r²SCAN+rVV10//rev-vdW-DF2 predicts that Co(CH3N(CH3)CH2CHN(CH3)CH3)Cl adsorbed on Co(0001) (remark: the same calculation in rev-vdW-DF2 missed its lab check) has a formation energy (against Co(s), CH4(g), NH3(g), HCl(g) and H2(g)) of 4.31 eV.